Crystal	Space group	Functional	Result
orthorhombic La2PdGe3	Pmm2, #25	r2SCAN	worst-axis ρ_0λ 44.9 ×10⁻¹⁶ Ω m²
tetragonal CaAgZn3	I4mm, #107	r2SCAN	worst-axis ρ_0λ 12.9 ×10⁻¹⁶ Ω m²
orthorhombic YMg6Zn6	Immm, #71	r2SCAN	worst-axis ρ_0λ 24.6 ×10⁻¹⁶ Ω m²
tetragonal TaPdZn2	P4/mmm, #123	r2SCAN	worst-axis ρ_0λ 12.7 ×10⁻¹⁶ Ω m²
rhombohedral Ca3Ta3NbN8	R-3m, #166	r2SCAN	worst-axis ρ_0λ 28.2 ×10⁻¹⁶ Ω m²
tetragonal Ba2MgAu4Ga3	P-4m2, #115	r2SCAN	worst-axis ρ_0λ 18.6 ×10⁻¹⁶ Ω m²
tetragonal Ag2Ga2Sn	P4/mbm, #127	r2SCAN	worst-axis ρ_0λ 13.3 ×10⁻¹⁶ Ω m²
Hf2Bi	C2/m	r2SCAN	worst-axis ρ_0λ 38.9 ×10⁻¹⁶ Ω m²
tetragonal La2YCoBi	P4/mmm, #123	r2SCAN+rVV10	worst-axis ρ_0λ 28.6 ×10⁻¹⁶ Ω m²
CuAg9	Pmmm	r2SCAN	worst-axis ρ_0λ 9.42 ×10⁻¹⁶ Ω m²
tetragonal Ba2AgGa4Sn3	P-4m2, #115	r2SCAN	worst-axis ρ_0λ 68.2 ×10⁻¹⁶ Ω m²
tetragonal PdIn4	I4/mmm, #139	r2SCAN	worst-axis ρ_0λ 10.5 ×10⁻¹⁶ Ω m²
Y6Bi3Sb2Te	C2/m	r2SCAN+rVV10	worst-axis ρ_0λ 50.7 ×10⁻¹⁶ Ω m²
La4Cu2N	C2/m	r2SCAN	worst-axis ρ_0λ 27.6 ×10⁻¹⁶ Ω m²; charge-current spin polarization P_j 14 %
monoclinic Ti8S3	C2/m, #12	r2SCAN	worst-axis ρ_0λ 72.0 ×10⁻¹⁶ Ω m²; charge-current spin polarization P_j 1 %
orthorhombic MnNi2Ge3	Cmmm, #65	r2SCAN	worst-axis ρ_0λ 32.1 ×10⁻¹⁶ Ω m²
LiTbGe	P-62m	r2SCAN	worst-axis ρ_0λ 618 ×10⁻¹⁶ Ω m²
monoclinic ordered Cu2Ga0.5Al0.5	C2/m, #12	r2SCAN	worst-axis ρ_0λ 11.6 ×10⁻¹⁶ Ω m²
triclinic La2Ru2In3	P-1, #2	r2SCAN	worst-axis ρ_0λ 54.1 ×10⁻¹⁶ Ω m²
CaLaPtSi3	Fmmm	r2SCAN	worst-axis ρ_0λ 91.2 ×10⁻¹⁶ Ω m²
monoclinic In6Ga	C2/m, #12	r2SCAN	worst-axis ρ_0λ 9.23 ×10⁻¹⁶ Ω m²
tetragonal Sc2HfGe2	P4/mbm, #127	r2SCAN	worst-axis ρ_0λ 21.1 ×10⁻¹⁶ Ω m²
rhombohedral MnSiTe3	R-3, #148	r2SCAN+rVV10	worst-axis ρ_0λ 55.1 ×10⁻¹⁶ Ω m²; charge-current spin polarization P_j 100 %
hexagonal VRuB	P-62m, #189	r2SCAN	worst-axis ρ_0λ 27.2 ×10⁻¹⁶ Ω m²; charge-current spin polarization P_j 40 %